Task: estimate the r²SCAN result for substitutional indium adjacent to substitutional phosphorus in diamond-cubic Ge in No. 227 (at the measured lattice, charge 0, atom: Ge with 1 P at 2.39 Å and 3 Ge at 2.45 to 2.47 Å, 2.4 Å from the defect).
Answer: Bader charge of Ge (ground state) 0.17 e and change in the Bader charge of Ge (from the perfect crystal) 0.17 e